Calculated properties

interstitial F in an amorphous HfO2/amorphous SiO2 stack between TiN(001) electrodes with 1.7 extra O per nm², 2.6 Å inside the electrode from interface 1 (with the amorphous HfO2), 8.6×10¹³ per cm² by r2SCAN meta-GGA (remark: one site in one model) => d(F–Ti), shortest bond of the F atom 2.010 Å, net atomic charge of F from Bader analysis -0.83 e